First-principles data

Q: What does r2SCAN+rVV10 give for N3S4Cl (Cmcm)?
A: The volume per atom is 21.1 A^3/atom.

Q: What does r2SCAN+U give for tetragonal LiFe(O$_{2}$)$_{2}$ (P4$_{2}$/n)?
A: The volume per atom is 13.5 A^3/atom.